First-principles data

amorphous HfO2 on amorphous In3GaZn2O8, Zn atom (bonded to 4 O at 1.94 to 2.04 Å; 2.3 Å into the amorphous In3GaZn2O8 from the interface) in a stack
functional: PBEsol ΔSCF on HSE06 geometries
remark: atoms' shifts narrowly missed their lab check; one small model of the interface
core-level shift (CLS) of Zn 2p from its mean binding energy at interior sites of the amorphous In₃GaZn₂O₈: 0.16 eV
initial-state contribution to the Zn 2p core-level shift relative to the mean line inside the amorphous In₃GaZn₂O₈: 0.25 eV
core-hole screening contribution to the Zn 2p shift with respect to the average line in the interior of the amorphous In₃GaZn₂O₈: -0.09 eV

a-InGaZnO₄ (cooling rate 3 K/ps), Zn atom (neighbours O at 1.90, 1.90, 2.04 and 2.13 Å; nearest metal Ga at 2.91 Å), defect-free, quenched sample 5
functional: LAK ΔSCF on r²SCAN geometries
remark: not checked against measurements; a learned potential made the glass
zinc 2p core-level binding energy minus its mean value in the film without defects: 0.10 eV